Ti<sub>2</sub>MnCo<sub>3</sub>Sb<sub>3</sub> (Imm2) was studied in GGA-PBE, where its net magnetic moment μ equals 0.33 μB/atom.
Within r²SCAN, YCuSn (P6<sub>3</sub>mc) is found to have a net magnetic moment μ of 0.00 μB/atom.
Within HSE, Cu<sub>2</sub>(CO<sub>3</sub>)Br<sub>2</sub> (C2) is found to have a net magnetic moment μ of 0.00 μB/atom.
Si3P2S6 (I-43m) was studied in r²SCANh, where its net magnetic moment μ equals 0.00 μB/atom.
HgNiF<sub>5</sub> (C2/m) was studied in r²SCAN+U, where its net magnetic moment μ equals 0.00 μB/atom.
Cu<sub>2</sub>N<sub>2</sub>IBr (Pmn2<sub>1</sub>) was studied in r²SCAN, where its net magnetic moment μ equals 0.00 μB/atom.
Li<sub>3</sub>Si (P2/m) was studied in GGA-PBE, where its net magnetic moment μ equals 0.00 μB/atom.
Within r²SCAN+U, iron(III) oxide (Pmma) is found to have a net magnetic moment μ of 0.00 μB/atom. In the lab, Fe2O3 (γ (spinel structure), Fd-3m) shows a saturation moment per atom of 0.472 μB (1.3 to 4.2 K, ballistic magnetisation).